First-principles data

r2SCAN gives tetragonal sodium calcium vanadium oxide (Na2CaV4O12) (P4/nbm) an electron density-of-states effective mass of 21 mₑ, an electron effective density of states (Nc) at 300 K of 2.4e+21 cm^-3, an energy difference between the first and second conduction bands of 0.00 eV, a valence-band hole effective mass of 4.4 mₑ, a hole density-of-states effective mass of 5.1 mₑ and a NV (300 K) of 2.9e+20 cm^-3.